Relaxed structures from a DFT study of Zn at the Σ7 (111) twist grain boundary in fcc Cu

They can include metastable forms and reference structures, such as a clean host or a free molecule. Learned potentials proposed many of the starting structures, and made any amorphous part.

A periodic cell (Cu272Zn), relaxed in r2SCAN with the first 42 atoms held:
273
Lattice="10.0342 5.7932 0 -10.0342 5.7932 0 0.9193 1.8469 27.0566" pbc="T T T"
Cu -2.649 2.04 0.041
Cu -4.966 2.892 0.038
Cu 1.723 2.892 0.038
Cu -0.711 3.716 0.015
Cu 5.978 3.716 0.015
Cu -7.898 6.226 0.034
Cu -1.209 6.226 0.034
Cu 5.481 6.226 0.034
Cu -5.994 7.833 0.041
Cu 0.696 7.833 0.041
Cu -1.621 8.685 0.038
Cu 2.634 9.509 0.015
Cu -0.296 1.278 0.087
Cu -3.052 4.601 0.088
Cu 3.637 4.601 0.088
Cu -5.489 5.315 0.107
Cu 1.201 5.315 0.107
Cu 7.89 5.315 0.107
Cu -3.64 7.071 0.087
Cu 3.049 7.071 0.087
Cu 0.293 10.394 0.088
Cu 1.228 2.668 24.914
Cu -2.705 5.989 24.91
Cu 3.984 5.988 24.91
Cu -4.551 7.746 24.891
Cu 2.138 7.746 24.891
Cu 8.828 7.746 24.891
Cu -2.117 8.461 24.914
Cu 4.572 8.461 24.914
Cu 0.64 11.782 24.91
Cu 3.565 3.552 24.982
Cu -0.69 4.374 24.962
Cu -5.063 5.232 24.956
Cu 1.626 5.232 24.956
Cu -6.964 6.836 24.963
Cu -0.274 6.836 24.963
Cu 6.415 6.836 24.963
Cu 0.22 9.345 24.982
Cu 6.91 9.345 24.982
Cu -4.034 10.167 24.962
Cu 2.655 10.167 24.962
Cu -1.718 11.024 24.956
Cu 2.634 1.785 2.12
Cu 0.252 2.63 2.111
Cu -2.137 3.433 2.109
Cu 4.552 3.433 2.109
Cu -4.52 4.264 2.134
Cu 2.17 4.263 2.135
Cu -6.938 5.096 2.115
Cu -0.249 5.096 2.115
Cu 6.441 5.096 2.115
Cu -9.314 5.941 2.13
Cu -2.625 5.941 2.131
Cu 4.065 5.941 2.13
Cu -5.02 6.749 2.133
Cu 1.669 6.748 2.133
Cu 8.359 6.748 2.133
Cu -0.711 7.578 2.12
Cu 5.979 7.578 2.119
Cu -3.093 8.423 2.112
Cu 3.596 8.423 2.111
Cu 1.207 9.226 2.108
Cu -1.175 10.057 2.135
Cu 1.202 1.512 4.183
Cu -1.185 2.336 4.18
Cu -3.572 3.16 4.184
Cu 3.118 3.159 4.185
Cu -5.966 3.993 4.183
Cu 0.724 3.993 4.183
Cu -1.669 4.816 4.18
Cu 5.021 4.816 4.18
Cu -4.054 5.646 4.191
Cu 2.636 5.645 4.189
Cu 9.325 5.646 4.189
Cu -6.447 6.47 4.185
Cu 0.243 6.47 4.185
Cu 6.932 6.471 4.185
Cu -2.143 7.305 4.184
Cu 4.546 7.306 4.182
Cu -4.53 8.129 4.182
Cu 2.159 8.129 4.18
Cu -0.228 8.952 4.184
Cu -2.621 9.786 4.183
Cu 1.676 10.609 4.18
Cu -0.232 1.229 6.245
Cu 1.679 2.882 6.246
Cu -0.711 3.712 6.245
Cu -3.1 4.537 6.247
Cu 3.589 4.536 6.247
Cu -5.488 5.366 6.25
Cu 1.202 5.365 6.249
Cu 7.89 5.366 6.249
Cu -7.879 6.193 6.244
Cu -1.189 6.193 6.245
Cu 5.5 6.193 6.243
Cu -3.577 7.023 6.248
Cu 3.112 7.023 6.245
Cu -5.965 7.847 6.249
Cu 0.724 7.847 6.248
Cu 7.414 7.848 6.246
Cu -1.667 8.676 6.247
Cu 5.023 8.677 6.246
Cu -4.057 9.505 6.246
Cu 2.632 9.505 6.245
Cu 0.244 10.33 6.245
Cu 0.24 2.606 8.307
Cu -2.147 3.431 8.312
Cu 4.541 3.43 8.314
Cu -4.534 4.254 8.311
Cu 2.155 4.251 8.309
Cu -6.921 5.088 8.309
Cu -0.23 5.089 8.309
Cu 6.457 5.09 8.309
Cu -2.623 5.914 8.305
Cu 4.066 5.913 8.302
Cu -5.009 6.742 8.315
Cu 1.681 6.743 8.312
Cu 8.371 6.744 8.311
Cu -7.401 7.565 8.31
Cu -0.712 7.567 8.311
Cu 5.981 7.568 8.306
Cu -3.106 8.401 8.311
Cu 3.584 8.4 8.307
Cu 1.195 9.225 8.31
Cu -1.191 10.048 8.31
Cu 0.721 11.707 8.302
Cu 1.186 1.501 10.358
Cu -1.195 2.333 10.384
Cu -3.583 3.137 10.383
Cu 3.102 3.133 10.383
Cu 0.72 3.979 10.374
Cu -1.658 4.811 10.362
Cu 5.031 4.808 10.363
Cu -4.053 5.618 10.366
Cu 2.634 5.612 10.36
Cu -6.43 6.462 10.379
Cu 0.257 6.464 10.378
Cu 6.953 6.465 10.376
Cu -2.159 7.297 10.36
Cu 4.541 7.296 10.351
Cu -4.542 8.124 10.387
Cu 2.144 8.132 10.379
Cu -0.244 8.932 10.382
Cu -2.625 9.775 10.376
Cu 4.067 9.776 10.375
Cu 1.684 10.606 10.36
Cu -0.71 11.413 10.362
Cu -3.039 4.489 12.412
Cu 3.652 4.469 12.418
Cu -7.879 6.248 12.387
Cu -1.193 6.241 12.387
Cu 5.521 6.235 12.387
Cu -3.623 6.956 12.408
Zn 3.069 6.957 12.421
Cu 9.755 6.958 12.405
Cu 0.303 10.286 12.409
Cu 1.627 2.874 12.456
Cu -0.691 3.719 12.454
Cu -5.468 5.337 12.465
Cu 1.205 5.327 12.464
Cu 7.914 5.331 12.462
Cu -5.968 7.838 12.481
Cu 7.412 7.845 12.48
Cu 0.704 7.851 12.481
Cu -1.718 8.666 12.458
Cu 4.983 8.675 12.458
Cu -4.029 9.512 12.455
Cu 2.655 9.536 12.456
Cu 0.267 1.638 14.644
Cu 2.63 2.393 14.598
Cu -1.744 3.25 14.59
Cu 0.689 4.07 14.574
Cu -3.66 4.957 14.636
Cu 3.028 4.954 14.646
Cu -5.505 6.58 14.594
Cu 1.179 6.579 14.599
Cu 7.873 6.578 14.59
Cu -3.077 7.434 14.646
Cu -0.716 8.187 14.602
Cu 5.978 8.185 14.603
Cu -5.089 9.045 14.589
Cu 1.602 9.045 14.593
Cu -2.655 9.868 14.571
Cu 4.037 9.869 14.574
Cu -0.315 10.748 14.636
Cu -1.23 5.674 14.664
Cu 5.457 5.675 14.668
Cu 3.615 7.436 14.676
Cu 2.114 11.468 14.663
Cu -0.271 2.994 16.67
Cu 2.118 3.798 16.669
Cu -2.189 4.627 16.692
Cu 4.501 4.628 16.696
Cu -6.46 5.463 16.675
Cu 0.229 5.459 16.677
Cu 6.921 5.46 16.675
Cu -4.083 6.304 16.686
Cu 2.605 6.303 16.697
Cu 9.297 6.304 16.685
Cu -8.377 7.115 16.691
Cu -1.688 7.113 16.692
Cu 5.005 7.113 16.702
Cu -5.996 7.944 16.678
Cu 0.694 7.943 16.68
Cu 7.384 7.942 16.679
Cu -3.615 8.789 16.669
Cu 3.073 8.793 16.679
Cu -1.224 9.592 16.666
Cu 5.464 9.591 16.667
Cu 1.156 10.423 16.694
Cu 1.169 2.709 18.741
Cu -3.133 3.531 18.747
Cu 3.556 3.532 18.748
Cu -0.74 4.364 18.745
Cu 5.951 4.365 18.744
Cu -5.036 5.191 18.742
Cu 1.653 5.19 18.745
Cu -2.651 6.017 18.75
Cu -6.949 6.845 18.747
Cu -0.259 6.843 18.747
Cu -4.562 7.678 18.742
Cu 2.127 7.678 18.748
Cu 8.817 7.677 18.743
Cu -2.175 8.502 18.74
Cu 4.514 8.503 18.744
Cu 0.213 9.325 18.748
Cu 2.606 10.16 18.747
Cu -1.69 10.983 18.742
Cu 4.04 6.017 18.756
Cu 6.432 6.843 18.75
Cu 0.695 11.812 18.75
Cu -1.697 3.26 20.811
Cu 0.697 4.093 20.809
Cu -3.605 4.916 20.814
Cu 3.085 4.916 20.817
Cu -1.218 5.74 20.812
Cu 5.472 5.74 20.814
Cu -5.521 6.575 20.808
Cu 1.168 6.575 20.81
Cu 7.859 6.574 20.809
Cu -3.13 7.401 20.804
Cu 3.56 7.4 20.808
Cu 10.249 7.401 20.805
Cu -7.434 8.229 20.813
Cu -0.744 8.228 20.813
Cu 5.945 8.228 20.814
Cu -5.041 9.053 20.811
Cu 1.648 9.054 20.813
Cu -2.647 9.886 20.807
Cu 4.042 9.887 20.809
Cu -0.259 10.71 20.814
Cu 2.127 11.534 20.813
Cu -0.247 2.997 22.862
Cu 2.134 3.827 22.889
Cu -2.165 4.63 22.885
Cu 4.525 4.63 22.886
Cu 0.216 5.476 22.877
Cu 6.907 5.475 22.877
Cu -4.092 6.305 22.863
Cu 2.597 6.305 22.865
Cu -8.386 7.114 22.867
Cu -1.697 7.114 22.867
Cu 4.993 7.113 22.869
Cu -6.01 7.958 22.881
Cu 0.68 7.958 22.882
Cu 7.369 7.958 22.882
Cu -3.592 8.79 22.861
Cu 3.098 8.791 22.863
Cu -1.21 9.62 22.887
Cu 5.48 9.62 22.889
Cu 1.18 10.424 22.886
Cu 3.561 11.269 22.877
Cu -0.747 12.098 22.864

A periodic cell (Cu272Zn), relaxed in r2SCAN with the first 42 atoms held:
273
Lattice="10.0342 5.7932 0 -10.0342 5.7932 0 0.9193 1.8469 27.0566" pbc="T T T"
Cu -2.649 2.04 0.041
Cu -4.966 2.892 0.038
Cu 1.723 2.892 0.038
Cu -0.711 3.716 0.015
Cu 5.978 3.716 0.015
Cu -7.898 6.226 0.034
Cu -1.209 6.226 0.034
Cu 5.481 6.226 0.034
Cu -5.994 7.833 0.041
Cu 0.696 7.833 0.041
Cu -1.621 8.685 0.038
Cu 2.634 9.509 0.015
Cu -0.296 1.278 0.087
Cu -3.052 4.601 0.088
Cu 3.637 4.601 0.088
Cu -5.489 5.315 0.107
Cu 1.201 5.315 0.107
Cu 7.89 5.315 0.107
Cu -3.64 7.071 0.087
Cu 3.049 7.071 0.087
Cu 0.293 10.394 0.088
Cu 1.228 2.668 24.914
Cu -2.705 5.989 24.91
Cu 3.984 5.988 24.91
Cu -4.551 7.746 24.891
Cu 2.138 7.746 24.891
Cu 8.828 7.746 24.891
Cu -2.117 8.461 24.914
Cu 4.572 8.461 24.914
Cu 0.64 11.782 24.91
Cu 3.565 3.552 24.982
Cu -0.69 4.374 24.962
Cu -5.063 5.232 24.956
Cu 1.626 5.232 24.956
Cu -6.964 6.836 24.963
Cu -0.274 6.836 24.963
Cu 6.415 6.836 24.963
Cu 0.22 9.345 24.982
Cu 6.91 9.345 24.982
Cu -4.034 10.167 24.962
Cu 2.655 10.167 24.962
Cu -1.718 11.024 24.956
Cu 2.634 1.785 2.12
Cu 0.251 2.63 2.111
Cu -2.138 3.433 2.108
Cu 4.552 3.433 2.109
Cu -4.521 4.264 2.134
Cu 2.169 4.264 2.135
Cu -6.939 5.096 2.115
Cu -0.249 5.095 2.115
Cu 6.44 5.095 2.115
Cu -9.314 5.941 2.13
Cu -2.625 5.94 2.13
Cu 4.064 5.941 2.131
Cu -5.02 6.749 2.133
Cu 1.669 6.748 2.133
Cu 8.358 6.748 2.133
Cu -0.711 7.577 2.119
Cu 5.978 7.578 2.12
Cu -3.093 8.423 2.111
Cu 3.596 8.423 2.111
Cu 1.207 9.226 2.108
Cu -1.176 10.057 2.134
Cu 1.201 1.512 4.183
Cu -1.186 2.335 4.18
Cu -3.573 3.159 4.184
Cu 3.117 3.159 4.185
Cu -5.967 3.993 4.183
Cu 0.723 3.992 4.183
Cu -1.67 4.816 4.18
Cu 5.02 4.816 4.181
Cu -4.055 5.645 4.19
Cu 2.634 5.645 4.191
Cu 9.324 5.646 4.189
Cu -6.447 6.471 4.185
Cu 0.242 6.47 4.185
Cu 6.931 6.47 4.185
Cu -2.144 7.305 4.183
Cu 4.545 7.305 4.184
Cu -4.53 8.129 4.181
Cu 2.159 8.128 4.18
Cu -0.228 8.952 4.183
Cu -2.622 9.786 4.183
Cu 1.675 10.609 4.179
Cu -0.234 1.229 6.244
Cu 1.677 2.882 6.247
Cu -0.714 3.711 6.245
Cu -3.102 4.536 6.247
Cu 3.588 4.536 6.248
Cu -5.489 5.366 6.248
Cu 1.2 5.365 6.25
Cu 7.889 5.365 6.247
Cu -7.88 6.193 6.242
Cu -1.191 6.192 6.244
Cu 5.498 6.193 6.245
Cu -3.578 7.022 6.247
Cu 3.111 7.022 6.247
Cu -5.967 7.847 6.249
Cu 0.722 7.846 6.247
Cu 7.411 7.847 6.247
Cu -1.668 8.675 6.245
Cu 5.021 8.676 6.247
Cu -4.058 9.505 6.246
Cu 2.632 9.504 6.244
Cu 0.243 10.329 6.244
Cu 0.237 2.606 8.309
Cu -2.15 3.429 8.312
Cu 4.54 3.43 8.314
Cu -4.536 4.253 8.31
Cu 2.153 4.252 8.312
Cu -6.921 5.088 8.305
Cu -0.233 5.086 8.308
Cu 6.457 5.088 8.309
Cu -2.625 5.911 8.304
Cu 4.064 5.913 8.305
Cu -5.01 6.742 8.313
Cu 1.679 6.741 8.313
Cu 8.367 6.742 8.31
Cu -7.402 7.565 8.31
Cu -0.714 7.564 8.308
Cu 5.975 7.566 8.31
Cu -3.107 8.399 8.309
Cu 3.582 8.399 8.309
Cu 1.195 9.222 8.309
Cu -1.192 10.045 8.306
Cu 0.72 11.706 8.299
Cu 1.185 1.501 10.357
Cu -1.199 2.332 10.383
Cu -3.588 3.137 10.383
Cu 3.102 3.135 10.384
Cu 0.719 3.979 10.375
Cu -1.66 4.808 10.363
Cu 5.029 4.81 10.362
Cu -4.055 5.618 10.366
Cu 2.634 5.617 10.365
Cu -6.429 6.463 10.378
Cu 0.258 6.46 10.377
Cu 6.947 6.465 10.376
Cu -2.16 7.292 10.359
Cu 4.529 7.295 10.361
Cu -4.542 8.124 10.386
Cu 2.146 8.125 10.385
Cu -0.244 8.925 10.374
Cu -2.625 9.774 10.373
Cu 4.066 9.775 10.374
Cu 1.688 10.604 10.351
Cu -0.712 11.411 10.355
Cu -3.041 4.489 12.412
Cu 3.648 4.487 12.411
Cu -7.879 6.24 12.383
Cu -1.188 6.241 12.388
Cu 5.502 6.242 12.388
Cu -3.625 6.957 12.408
Cu 3.064 6.955 12.408
Cu 9.752 6.958 12.399
Cu 0.307 10.277 12.381
Cu 1.627 2.872 12.458
Cu -0.689 3.721 12.456
Cu -5.471 5.334 12.464
Cu 1.218 5.332 12.46
Cu 7.901 5.334 12.454
Cu -5.971 7.842 12.48
Cu 0.72 7.841 12.477
Cu 7.406 7.846 12.478
Cu -1.716 8.666 12.453
Cu 4.973 8.667 12.456
Cu -4.035 9.515 12.451
Cu 2.659 9.515 12.45
Cu 0.272 1.659 14.639
Cu 2.635 2.397 14.598
Cu -1.745 3.251 14.591
Cu 0.694 4.08 14.57
Cu -3.66 4.954 14.639
Cu 3.032 4.957 14.637
Cu -5.498 6.581 14.592
Cu 1.188 6.576 14.589
Cu 7.86 6.586 14.59
Cu -3.078 7.428 14.648
Cu 3.615 7.432 14.645
Cu -0.716 8.166 14.597
Cu 5.972 8.19 14.6
Cu -5.089 9.045 14.588
Cu 1.611 9.037 14.588
Cu -2.668 9.86 14.57
Cu 4.038 9.866 14.572
Zn -0.311 10.751 14.622
Cu -1.232 5.669 14.665
Cu 5.455 5.676 14.664
Cu 2.134 11.475 14.666
Cu -0.27 3.001 16.67
Cu 2.12 3.801 16.665
Cu -2.188 4.63 16.695
Cu 4.502 4.627 16.692
Cu -6.455 5.46 16.677
Cu 0.23 5.463 16.673
Cu 6.918 5.461 16.675
Cu -4.082 6.303 16.689
Cu 2.609 6.305 16.686
Cu 9.297 6.312 16.691
Cu -8.376 7.117 16.691
Cu -1.689 7.112 16.694
Cu 5.004 7.114 16.692
Cu -5.995 7.943 16.678
Cu 0.696 7.942 16.678
Cu 7.384 7.946 16.68
Cu -3.616 8.786 16.672
Cu 3.079 8.789 16.671
Cu -1.228 9.586 16.673
Cu 5.467 9.592 16.669
Cu 1.168 10.421 16.702
Cu 1.17 2.711 18.74
Cu -3.131 3.533 18.75
Cu 3.557 3.532 18.746
Cu -0.738 4.368 18.745
Cu 5.951 4.365 18.744
Cu -5.034 5.19 18.745
Cu 1.655 5.192 18.741
Cu 4.041 6.018 18.75
Cu -6.949 6.843 18.747
Cu -0.259 6.845 18.748
Cu 6.432 6.844 18.748
Cu -4.563 7.678 18.744
Cu 2.129 7.679 18.743
Cu 8.818 7.681 18.745
Cu -2.176 8.502 18.745
Cu 4.516 8.502 18.742
Cu 0.213 9.326 18.75
Cu 2.61 10.158 18.749
Cu -1.689 10.985 18.744
Cu -2.65 6.019 18.753
Cu 0.695 11.812 18.752
Cu -1.696 3.261 20.813
Cu 0.698 4.094 20.807
Cu -3.604 4.917 20.816
Cu 3.085 4.916 20.814
Cu -1.218 5.741 20.813
Cu 5.472 5.741 20.812
Cu -5.521 6.575 20.809
Cu 1.169 6.575 20.808
Cu 7.859 6.575 20.809
Cu -3.13 7.401 20.806
Cu 3.56 7.4 20.805
Cu 10.25 7.401 20.805
Cu -7.434 8.228 20.813
Cu -0.744 8.229 20.814
Cu 5.946 8.228 20.814
Cu -5.041 9.054 20.811
Cu 1.648 9.053 20.812
Cu -2.647 9.888 20.809
Cu 4.044 9.886 20.81
Cu -0.259 10.71 20.817
Cu 2.127 11.534 20.813
Cu -0.246 2.998 22.862
Cu 2.135 3.827 22.888
Cu -2.164 4.631 22.886
Cu 4.525 4.631 22.885
Cu 0.217 5.476 22.876
Cu 6.906 5.476 22.877
Cu -4.092 6.305 22.864
Cu 2.598 6.305 22.863
Cu -8.386 7.114 22.868
Cu -1.697 7.114 22.868
Cu 4.993 7.114 22.868
Cu -6.01 7.958 22.881
Cu 0.68 7.958 22.882
Cu 7.37 7.958 22.882
Cu -3.592 8.791 22.862
Cu 3.098 8.79 22.862
Cu -1.21 9.62 22.889
Cu 5.48 9.62 22.889
Cu 1.181 10.423 22.887
Cu 3.562 11.269 22.877
Cu -0.747 12.099 22.864

A periodic cell (Cu272Zn), relaxed in r2SCAN with the first 42 atoms held:
273
Lattice="10.0342 5.7932 0 -10.0342 5.7932 0 0.9193 1.8469 27.0566" pbc="T T T"
Cu -2.649 2.04 0.041
Cu -4.966 2.892 0.038
Cu 1.723 2.892 0.038
Cu -0.711 3.716 0.015
Cu 5.978 3.716 0.015
Cu -7.898 6.226 0.034
Cu -1.209 6.226 0.034
Cu 5.481 6.226 0.034
Cu -5.994 7.833 0.041
Cu 0.696 7.833 0.041
Cu -1.621 8.685 0.038
Cu 2.634 9.509 0.015
Cu -0.296 1.278 0.087
Cu -3.052 4.601 0.088
Cu 3.637 4.601 0.088
Cu -5.489 5.315 0.107
Cu 1.201 5.315 0.107
Cu 7.89 5.315 0.107
Cu -3.64 7.071 0.087
Cu 3.049 7.071 0.087
Cu 0.293 10.394 0.088
Cu 1.228 2.668 24.914
Cu -2.705 5.989 24.91
Cu 3.984 5.988 24.91
Cu -4.551 7.746 24.891
Cu 2.138 7.746 24.891
Cu 8.828 7.746 24.891
Cu -2.117 8.461 24.914
Cu 4.572 8.461 24.914
Cu 0.64 11.782 24.91
Cu 3.565 3.552 24.982
Cu -0.69 4.374 24.962
Cu -5.063 5.232 24.956
Cu 1.626 5.232 24.956
Cu -6.964 6.836 24.963
Cu -0.274 6.836 24.963
Cu 6.415 6.836 24.963
Cu 0.22 9.345 24.982
Cu 6.91 9.345 24.982
Cu -4.034 10.167 24.962
Cu 2.655 10.167 24.962
Cu -1.718 11.024 24.956
Cu 2.634 1.785 2.12
Cu 0.252 2.63 2.111
Cu -2.137 3.434 2.109
Cu 4.552 3.433 2.108
Cu -4.52 4.264 2.134
Cu 2.17 4.263 2.134
Cu -6.938 5.096 2.115
Cu -0.249 5.096 2.115
Cu 6.441 5.096 2.115
Cu -9.314 5.941 2.13
Cu -2.625 5.941 2.131
Cu 4.065 5.941 2.13
Cu -5.02 6.749 2.133
Cu 1.669 6.748 2.133
Cu 8.359 6.749 2.133
Cu -0.711 7.578 2.12
Cu 5.979 7.578 2.119
Cu -3.093 8.423 2.112
Cu 3.596 8.424 2.111
Cu 1.207 9.227 2.108
Cu -1.175 10.057 2.135
Cu 1.201 1.512 4.183
Cu -1.185 2.336 4.181
Cu -3.572 3.16 4.184
Cu 3.117 3.159 4.184
Cu -5.966 3.993 4.182
Cu 0.724 3.993 4.182
Cu -1.669 4.817 4.181
Cu 5.021 4.816 4.18
Cu -4.054 5.646 4.191
Cu 2.635 5.645 4.189
Cu 9.324 5.646 4.19
Cu -6.447 6.47 4.185
Cu 0.242 6.471 4.185
Cu 6.932 6.471 4.185
Cu -2.143 7.306 4.184
Cu 4.546 7.306 4.182
Cu -4.53 8.129 4.181
Cu 2.159 8.129 4.18
Cu -0.228 8.952 4.184
Cu -2.621 9.786 4.184
Cu 1.675 10.61 4.179
Cu -0.233 1.23 6.246
Cu 1.678 2.882 6.246
Cu -0.711 3.712 6.245
Cu -3.1 4.537 6.248
Cu 3.589 4.536 6.245
Cu -5.489 5.366 6.25
Cu 1.201 5.366 6.248
Cu 7.89 5.366 6.249
Cu -7.88 6.193 6.244
Cu -1.189 6.194 6.245
Cu 5.5 6.193 6.242
Cu -3.578 7.023 6.247
Cu 3.112 7.023 6.244
Cu -5.966 7.847 6.248
Cu 0.723 7.848 6.247
Cu 7.414 7.848 6.247
Cu -1.667 8.676 6.247
Cu 5.023 8.677 6.245
Cu -4.057 9.505 6.246
Cu 2.632 9.506 6.243
Cu 0.243 10.33 6.247
Cu 0.24 2.606 8.309
Cu -2.147 3.431 8.312
Cu 4.541 3.43 8.313
Cu -4.535 4.254 8.31
Cu 2.154 4.252 8.307
Cu -6.922 5.089 8.308
Cu -0.231 5.089 8.309
Cu 6.458 5.089 8.308
Cu -2.623 5.914 8.304
Cu 4.066 5.913 8.299
Cu -5.009 6.743 8.314
Cu 1.68 6.743 8.31
Cu 8.37 6.743 8.313
Cu -7.402 7.565 8.31
Cu -0.712 7.567 8.311
Cu 5.979 7.567 8.307
Cu -3.106 8.4 8.31
Cu 3.584 8.401 8.304
Cu 1.195 9.225 8.31
Cu -1.191 10.048 8.311
Cu 0.72 11.707 8.304
Cu 4.534 7.296 10.349
Cu 1.188 1.502 10.361
Cu -1.194 2.332 10.386
Cu -3.583 3.137 10.381
Cu 3.104 3.135 10.383
Cu 0.721 3.98 10.374
Cu -1.658 4.811 10.363
Cu 5.03 4.811 10.36
Cu -4.053 5.618 10.364
Cu 2.635 5.614 10.354
Cu -6.429 6.463 10.378
Cu 0.261 6.464 10.378
Cu 6.951 6.465 10.377
Cu -2.157 7.296 10.36
Cu -4.541 8.126 10.387
Cu 2.147 8.128 10.376
Cu -0.242 8.931 10.382
Cu -2.625 9.776 10.376
Cu 4.066 9.775 10.372
Cu 1.684 10.605 10.361
Cu -0.71 11.412 10.365
Cu -3.039 4.488 12.412
Cu 3.65 4.49 12.408
Cu -7.874 6.241 12.388
Cu -1.186 6.243 12.388
Cu 5.503 6.244 12.382
Cu -3.623 6.959 12.406
Cu 3.063 6.957 12.376
Cu 9.757 6.956 12.408
Cu 4.979 8.673 12.447
Cu 2.657 9.518 12.449
Cu 0.305 10.282 12.412
Cu 1.631 2.874 12.458
Cu -0.686 3.724 12.453
Cu -5.468 5.337 12.46
Cu 1.22 5.332 12.459
Cu 7.908 5.336 12.464
Cu -5.969 7.846 12.479
Cu 0.718 7.845 12.477
Cu 7.414 7.845 12.478
Cu -1.716 8.669 12.455
Cu -4.032 9.52 12.455
Cu 0.266 1.639 14.648
Cu 2.629 2.386 14.6
Cu -1.737 3.252 14.59
Cu 0.689 4.07 14.572
Cu 3.024 4.937 14.638
Cu -3.659 4.959 14.636
Cu -5.504 6.581 14.59
Cu 1.171 6.573 14.589
Cu 7.875 6.58 14.592
Cu -3.078 7.431 14.646
Zn 3.611 7.428 14.631
Cu -0.719 8.184 14.598
Cu 5.989 8.194 14.596
Cu -5.087 9.038 14.589
Cu 1.586 9.055 14.586
Cu -2.65 9.861 14.57
Cu 4.036 9.882 14.571
Cu -0.32 10.752 14.637
Cu -1.234 5.673 14.664
Cu 5.474 5.66 14.66
Cu 2.11 11.471 14.667
Cu -0.272 2.994 16.672
Cu 2.117 3.795 16.669
Cu -2.19 4.627 16.693
Cu 4.502 4.626 16.692
Cu -6.461 5.465 16.676
Cu 0.227 5.457 16.675
Cu 6.923 5.459 16.675
Cu -4.084 6.305 16.686
Cu 2.601 6.295 16.696
Cu 9.297 6.303 16.688
Cu -8.379 7.115 16.695
Cu -1.688 7.113 16.691
Cu 5.008 7.111 16.698
Cu -5.996 7.943 16.678
Cu 0.693 7.942 16.677
Cu 7.386 7.942 16.68
Cu -3.614 8.789 16.669
Cu 3.071 8.795 16.676
Cu -1.223 9.591 16.666
Cu 5.465 9.594 16.667
Cu 1.156 10.423 16.694
Cu 1.168 2.709 18.744
Cu -3.134 3.531 18.748
Cu 3.556 3.533 18.748
Cu -0.741 4.364 18.745
Cu 5.951 4.365 18.744
Cu -5.036 5.191 18.742
Cu 1.651 5.188 18.747
Cu -2.652 6.017 18.75
Cu -6.949 6.845 18.749
Cu -0.26 6.843 18.747
Cu 6.432 6.842 18.75
Cu -4.562 7.679 18.742
Cu 2.128 7.678 18.745
Cu 8.817 7.677 18.745
Cu -2.175 8.502 18.74
Cu 4.514 8.502 18.742
Cu 0.213 9.324 18.747
Cu 2.606 10.16 18.747
Cu -1.69 10.983 18.743
Cu 4.039 6.018 18.753
Cu 0.695 11.811 18.752
Cu -1.697 3.259 20.812
Cu 0.696 4.093 20.81
Cu -3.605 4.915 20.814
Cu 3.084 4.916 20.816
Cu -1.219 5.74 20.812
Cu 5.471 5.74 20.813
Cu -5.521 6.575 20.808
Cu 1.168 6.575 20.809
Cu 7.858 6.574 20.81
Cu -3.13 7.4 20.804
Cu 3.56 7.4 20.807
Cu 10.249 7.4 20.806
Cu -7.434 8.228 20.814
Cu -0.744 8.228 20.813
Cu 5.945 8.227 20.814
Cu -5.042 9.053 20.811
Cu 1.648 9.053 20.812
Cu -2.647 9.886 20.807
Cu 4.043 9.886 20.809
Cu -0.26 10.709 20.815
Cu 2.127 11.534 20.814
Cu -0.247 2.997 22.862
Cu 2.135 3.827 22.889
Cu -2.165 4.63 22.886
Cu 4.525 4.63 22.886
Cu 0.216 5.476 22.877
Cu 6.906 5.475 22.877
Cu -4.092 6.305 22.863
Cu 2.597 6.305 22.864
Cu -8.386 7.114 22.868
Cu -1.697 7.114 22.867
Cu 4.993 7.113 22.869
Cu -6.01 7.958 22.881
Cu 0.679 7.958 22.882
Cu 7.369 7.957 22.881
Cu -3.592 8.79 22.861
Cu 3.098 8.79 22.863
Cu -1.21 9.62 22.888
Cu 5.48 9.62 22.888
Cu 1.18 10.423 22.886
Cu 3.562 11.269 22.877
Cu -0.747 12.098 22.864
